niobium tungsten selenide NbW3Se8 [Pmm2] / r2SCAN+D3(BJ) / density of states within about 0.4 eV of the Fermi level 0.239 states/eV per atom
PtGeSb2Te5 [P3m1], Ga_Ge, 1 of 4 replaced / rev-vdW-DF2 / density of states within about 0.4 eV of the Fermi level 0.507 states/eV per atom